[r2SCAN meta-GGA] KCrSn₂O₆ (space group P6₃/mcm, No. 193): net magnetic moment = 0.0 μB per atom
[vdW-DF-cx] Ir₄SbTe₇ (space group R3, No. 146): volume = 23 Å³ per atom
[r2SCAN+U] La3FeO5 (space group Pmmm): net magnetic moment = 0.0 μB per atom
[r2SCANh] CoCr₅O₉ (space group P1̄, No. 2): largest atomic moment = 2.39 μB, magnetisation = 0.00 T, lead of parallel spins over the best other order = -51 meV per magnetic atom